{"formula": "rhombohedral PbSbO3Cl", "sg": "R-3", "xc": "r2SCAN with spin-orbit coupling", "Eg (r2SCAN+SOC) [eV]": 2.95}